DFT results

compound  symmetry  case  method  calculated min. direct gap [eV]  observed
rock-salt AgBr  -  under 3 GPa pressure  LDA  2.434  AgBr (phase not stated) at ambient pressure: smallest direct gap = 4.44 eV (4.2 K, exciton peak plus binding energy, optical absorption)
zinc-blende HfC  F-43m  -  PBE0  1.554  -
rhombohedral HfCdZnGeO₆  R3, no. 146  +2.25% biaxial strain in (0001), no Poisson relaxation  PBE  2.036  -
zinc-blende BeS  F-43m  +0.75% uniaxial strain along [001]  HSE06@PBE  6.764  -
Ba2TiSi2O8  P4bm  -  r2SCAN  4.476  -
monoclinic ordered Ge₁.₅Si₁.₅N₄  C2, no. 5  (010) plane strained biaxially by -1%  PBE0@PBE  5.411  -
cubic ordered K₁.₅Li₀.₅O  Pn3̄m, no. 224  -  LDA  1.571  -
α-Ga₂O₃  -  under uniaxial strain of -1% in the [0001] direction  HSE06@PBE  4.653  unstrained Ga2O3 (α (corundum), R-3c): smallest direct gap = 5.3 eV